gas-phase ion-pair formation e⁻ + MoCpMe2 → MoCpMe⁺ + CH3⁻ + e⁻; B2GP-PLYP-D3(BJ)//ωB97X-D3(BJ) (remark: not checked against measurements; a ground state's spin is unsure); 0 K thermochemical threshold energy 8.47 eV
aqueous equilibrium C4H4O5²⁻ ⇌ C4H3O5³⁻ + H⁺, ligand, in any protonation state: L-malate; ωB97M-V/SMD//B3LYP-D4 with 12 explicit outer waters (remark: the method's mean absolute error on like measurements is 1.1 log units); acid dissociation constant (pKa) at 25 °C 15.4; Δ$_{r}$G° at 25 °C 87.9 kJ mol⁻¹